With PBE0-D3(BJ)//ωB97X-D3(BJ), we obtain for the TeOBr + Br⁻ channel of DEA to gaseous TeOBr2 (remark: not checked against measurements) a thermochemical threshold energy at 0 K of -1.16 eV.